a-InGaZnO4 model prepared by cooling at 270 K/ps, O atom (neighbours Ga at 1.88 Å (which has 3 O), Zn at 2.05 Å (5 O), Zn at 2.10 Å (4 O), In at 2.17 Å (6 O); 2.9 Å from the defect) at an O vacancy (charge +1; the missing O was bonded to 1 In, 1 Ga and 2 Zn; nearest metals Ga at 1.6 Å, Zn at 2.1 Å, In at 2.3 Å, Zn at 2.7 Å and Ga at 3.4 Å) by HSE06 on r2SCAN geometries (remark: a learned potential made the glass; the structure isn't a minimum in HSE06; this form is never the stable one in HSE06) -> Ns↑ − Ns↓ in the atom's PAW sphere 0.004 electrons, atomic p spin population (PAW sphere) 0.061 electrons